Simulation summary

| crystal | symmetry | case | functional | V/N [Å³/atom] |
|---|---|---|---|---|
| B3NPAs | Cm | - | TPSS | 10.5 |
| Ni3Cd3AlAs | Pmm2 | at 5 GPa | PET-OMat-S (machine-learned potential) | 15.4 |